First-principles data

formula, symmetry, case, functional, lowest E_f (antisite pair) [eV]
Bi1 O3 Rh1, R-3, -, hybrid DFT (HSE06), 3.03
TiFeSi2, Pbam, elements: metals, DFT (r2SCAN), 1.62